PBEsol on r²SCAN+rVV10 geometries run on slab model of the monoclinic ZrO2 (111) surface (P21/c, free-standing, 6 cation layers), bare, doped with 1 Al for Zr and 1 interstitial H per 49 Å² cell, dopants in the middle layers (remark: not checked against measurements) finished: solution energy (corundum and H2O consumed, monoclinic ZrO2 formed) = 1.010 eV per Al, size of the change in the vacuum-level discontinuity caused by doping = 0.16 eV
PBEsol on r²SCAN+rVV10 geometries run on slab model of the monoclinic HfO2 (-111) surface (P21/c, free-standing, 6 cation layers), with 2 H2O taken up on each face, doped with 1 Al for Hf and 1 interstitial H per 44 Å² cell, dopants in the outermost cation layer (remark: not checked against measurements) finished: solution energy (corundum and H2O consumed, monoclinic HfO2 formed) = 0.314 eV per Al